Calculated properties

Calculations on an oxygen–titanium defect pair (O$_\text{i}$–Ti$_\text{Ga}$) in monoclinic gallium sesquioxide (charge 0, spin 1/2, on the Ga site with 6 O at a mean 2.00 Å, about C1 symmetry, nucleus: O with 1 Ti at 1.93 Å, 1 O at 1.97 Å and 1 Ga at 2.01 Å, part of the defect and with the most spin) with DFT-HSE06 (remark: this charge is never the stable one) yield a p-orbital spin population in the atom's PAW sphere of 0.545 electrons.

With r²SCAN+rVV10, we obtain for the reaction O-H* + Ta(NMe2)5 → O-Ta(NMe2)4* + HNMe2 (first ligand exchange) on hydroxylated ZnO(10$\bar{1}$0) (wurtzite) with 3.0 terminal OH, 3.0 bridging OH and 3.0 H$_2$O per square nanometre (surface supercell of 1.34 nm²) (remark: crowded by its periodic images) a TS distance between the H and N atoms that become bonded of 1.37 Å, a TS distance between the Ta and O atoms that become bonded of 2.33 Å, a TS bond length of the O–H bond that is cleaved of 1.16 Å, a TS bond length of the Ta–N bond that is cleaved of 2.23 Å and a lower bound on the magnitude of the imaginary frequency at the transition state of 590 cm⁻¹.